Computed values

| compound | symmetry | system | theory | energy in RPBE above the mixture of its competing phases [meV per atom] |
|---|---|---|---|---|
| SrNiSb | P-6m2 | compare: mixture | RPBE against the same mixture | 12 |